First-principles data

GGA-PBE gives Al2Hf5C3 (R-3m, #166) (-3.6% (0001) biaxial strain) an energy relative to the unstrained cell of 49.51 meV/atom and a mean in-plane stress, positive in tension of -14.51 GPa.